Pt5RhY6 (space group Immm, orthorhombic)
functional: r²SCAN
CIELAB lightness L*: 76
a* value: 3
b* value: 13
CIELAB chroma C*: 14

PtPd2Cr (space group P4/mmm, tetragonal)
functional: r²SCAN
CIELAB lightness L*: 81
a* value: 4
b* value: 1
CIELAB chroma C*: 5

CaRuPdSi2 (space group I-4m2)
functional: r²SCAN
modulus of the ruthenium nuclear quadrupole coupling e²Qq/h: 26.2 MHz
max. NQR freq. (Ru): 7.87 MHz
principal component of the electric field gradient at the palladium site: 3.64 ×10²¹ V/m²
asymmetry parameter η of the Pd EFG tensor: 0.00
modulus of the palladium nuclear quadrupole coupling e²Qq/h: 58.1 MHz
max. NQR freq. (Pd): 17.4 MHz

Mg2O3H3Cl (space group Pnma, orthorhombic)
functional: r²SCAN
electron band mass: 0.44 mₑ

AuTiZr2N (space group P4/mmm, tetragonal)
functional: r²SCAN
nearest-neighbour bond length d(Ti–N): 2.05 Å
nearest-neighbour bond length d(Zr–N): 2.24 Å
nearest-neighbour bond length d(Zr–Au): 3.03 Å

TlMg4Mn6O15 (space group R32)
functional: r²SCAN+U
cell volume per atom: 11 A^3/atom

YMg2Pt9 (space group R-3m)
functional: r²SCAN
absorptive part ε2 of the interband dielectric function averaged from 800 to 2500 nm: 57

Ga2PtRhFe2Ti2 (space group P-4m2, tetragonal)
functional: r²SCAN
density of states at the Fermi energy including spin-orbit interaction: 0.27 per eV per atom

RhCo2RbCl8 (space group R-3, rhombohedral)
functional: r²SCAN+U+rVV10
m(Co): 2.54 Bohr magnetons
m(Rh): 0.04 Bohr magnetons

Zr8Ir (space group I4/mmm)
functional: r²SCAN
B0: 104 GPa

Zn2Cu9Ca (space group I41/amd, tetragonal)
functional: r²SCAN
number of electrons in occupied 3d states per Cu atom: 9.8
mean energy of the filled copper 3d states measured from the Fermi level: -3.11 eV
number of electrons in occupied 3d states per Zn atom: 10
mean energy of the filled zinc 3d states measured from the Fermi level: -7.70 eV

PdRh6Mo (space group P4/mmm, tetragonal)
functional: r²SCAN
plasma frequency: 5.81 eV
rms band velocity at the Fermi level: 4.41 ×10⁵ m/s
ρ0λ product: 6.93 ×10⁻¹⁶ Ω m²
minimum plasma frequency: 5.06 eV
maximum Drude plasma frequency: 6.15 eV
ρ0λ along the best axis: 6.27 ×10⁻¹⁶ Ω m²

C8H2N10O9 (space group Fdd2, orthorhombic)
functional: r²SCAN+rVV10
energy separation between the two highest valence bands: 0.00 eV

InPt3La2Si4 (space group P-4m2, tetragonal)
functional: r²SCAN
modulus of rigidity: 58.7 GPa
Young modulus: 154 GPa
ν: 0.31
calculated density: 9.50 g/cc
bulk modulus under hydrostatic loading: 134 GPa
elastic anisotropy index Aᵁ: 0.13

Ba5Sb3F (space group I4/mcm, tetragonal), 121Sb Mössbauer parameters
functional: r²SCAN+rVV10
average isomer shift relative to InSb: 1.11 mm/s

ZnCu2SI2 (space group Cmc21, orthorhombic)
functional: r²SCAN+rVV10
cell volume per atom: 24 A^3/atom

Ir4BaAs12 (space group Im-3, cubic)
functional: r²SCAN
density of states at the Fermi energy including spin-orbit interaction: 0.51 per eV per atom

YLa6S8 (space group Fm-3m, cubic)
functional: r²SCAN+rVV10
PDOS(EF) of lanthanum 5d orbitals per eV per atom of La: 0.63
PDOS(EF) of lanthanum 4f orbitals per eV per atom of La: 0.15
PDOS(EF) of yttrium 4d orbitals per eV per atom of Y: 0.63
PDOS(EF) of sulfur 3p orbitals per eV per atom of S: 0.050

Au3Ca (space group P63/mmc, hexagonal)
functional: r²SCAN
principal component of the electric field gradient at the calcium site: -0.72 ×10²¹ V/m²
asymmetry parameter η of the Ca EFG tensor: 0.00
modulus of the calcium nuclear quadrupole coupling e²Qq/h: 0.714 MHz
max. NQR freq. (Ca): 0.153 MHz

Tl3WF6 (space group C2/m)
functional: r²SCAN+U
energy above the convex hull: 26 meV/atom
calculated density: 7.86 g/cc

AmCu6O8Cl (space group Fm-3m, cubic)
functional: HSE06
computed lowest direct bandgap: 0.42 eV

CaSrTe4 (space group P4/nbm, tetragonal)
functional: r²SCAN+rVV10
formation energy per atom: -1.3 eV per atom

Au2RhLa (space group I4/mmm, tetragonal)
functional: r²SCAN
R at λ = 450 nm: 51 %
R at λ = 550 nm: 51 %
R at λ = 633 nm: 55 %
R at λ = 650 nm: 55 %

TlYC2O6 (space group C2/c, monoclinic)
functional: r²SCAN shifted to the HSE06 gap + spin-orbit coupling
long-wavelength refractive index: 1.81
electronic contribution to the dielectric constant: 3.26
refractive index n (λ = 589 nm): 1.83
birefringence Δn at long wavelengths: 0.132
double refraction for 589 nm light: 0.140
Abbe number: 40